Calculated properties

At the r²SCAN level, F6GaHgRb [P312, trigonal] (remark: without LO-TO splitting) shows a highest zone-center phonon of 512 cm⁻¹.